| crystal | symmetry | case | method | remark | result |
|---|---|---|---|---|---|
| TiNbGa6 | P4/mmm | - | hybrid DFT (HSE06) | - | atomic volume 16 Å3/atom |
| half-Heusler VNiSb | - | at 2.5 GPa | MS-PBEl | - | atomic volume 17 Å3/atom |
| SrMgAl₂ | R3m | - | optB86b-vdW | doubtful: it includes the strain energy of another functional's geometry | E_form -0.1 eV per atom |
| GeSi4 | Imm2 | - | DFT (r2SCAN) | without LO-TO splitting | maximum zone-center phonon frequency (no LO-TO splitting) 505 cm^-1 |
| ScPdAs | F-43m | - | DFT-PBEsol | - | lowest optical phonon frequency at Γ (imaginary shown as negative) 184.6 cm^-1; extraordinary minus ordinary refractive index 0.000 |
| ordered Hf₀.₇₅Zr₀.₂₅ | Pmm2 | - | DFT-PBEsol | - | E_form 0.0 eV per atom |
| ordered PtGe₀.₅Si₀.₅ | Fm-3m | at the lattice parameters of Ru₂GeSi | DFT-PBEsol | - | density of states within about 0.2 eV of the Fermi energy 0.303 states/eV per atom; average vF 10.11 10⁵ m/s |
| Cu2InGaSe2S2 | Fmm2 | -0.75% uniaxial strain along [010] | DFT-PBEsol | - | atomic volume 21 Å3/atom |
| Cs₃Ag₂Cl₂Br₃ | I4/mmm | - | DFT (r2SCAN) | - | mean clamped-ion dielectric constant 2.884; polarization-averaged long-wavelength refractive index 1.698; extraordinary minus ordinary refractive index -0.033 |
| ordered HfTe₀.₅Se₀.₅ | Pc | - | DFT (r2SCAN) | - | highest zone-center phonon frequency of the computed cell 219.3 cm^-1; ΔH_mix relative to HfSe (I41md) and HfTe (I41md) 62.50 meV atom⁻¹ |
| Zr₃Ta₂AlC₂ | P3m1 | - | OFR2 | - | density of states within about 0.2 eV of the Fermi energy 0.646 states/eV per atom |
| V₂Sn | I4/mmm | (100) biaxial strain, ε = -1% | GAM | - | density of states within about 0.2 eV of the Fermi energy 0.717 states/eV per atom; average vF 3.224 10⁵ m/s; strain energy 3.003 meV atom⁻¹; avg. in-plane stress (+ = tension) -2.648 GPa |
| GeSi5C6 | P3m1 | - | MVS | - | calculated energy gap 2.2 eV |
| AuGaS₂ | I-42d | - | BEEF-vdW | - | atomic volume 22 Å3/atom |
| GaAl₃N₂As₂ | P3m1 | - | DFT-PBEsol | - | density of states within about 0.2 eV of the Fermi energy 0.135 states/eV per atom |
| TaNbBi2 | Pmm2 | +1% biaxial strain in the (010) plane | PET-MAD-S 1.6 (machine-learned potential) | without LO-TO splitting | maximum zone-center phonon frequency (no LO-TO splitting) 225 cm^-1 |